DFT results

crystal & space group & system & theory & result \\
\hline
GaS & - & sheet & GGA-PBE & cell parameter a 3.638 Å; mean nearest-neighbor separation 2.362 Å; vertical height h between the lowest and highest atoms 4.629 Å; minimum distance from S to its nearest neighbors 2.362 Å; longest S bond length in the first coordination shell 2.362 Å \\
ZrSiC2 & P3m1, trigonal & -0.8% biaxial strain parallel to (0001) & r²SCAN & cell parameter a 3.284 Å; unit-cell parameter c 16.92 Å; D_calc 4.519 g/cm3; mean nearest-neighbor separation 1.981 Å; minimum distance from C to its nearest neighbors 1.881 Å; longest C bond length in the first coordination shell 2.212 Å \\
TaNbO5 (tantalum niobium oxide) & P21/m, monoclinic & - & GGA-PBEsol & cell parameter a 3.841 Å; b-axis lattice constant 7.712 Å; unit-cell parameter c 6.773 Å; D_calc 6.093 g/cm3; mean nearest-neighbor separation 1.924 Å; conventional unit-cell parameter β 106.0 deg \\
HfNb5N6 (hafnium niobium nitride) & P-6m2, hexagonal & - & GGA-PBEsol & cell parameter a 2.978 Å; unit-cell parameter c 16.50 Å; D_calc 9.528 g/cm3; mean nearest-neighbor separation 2.194 Å \\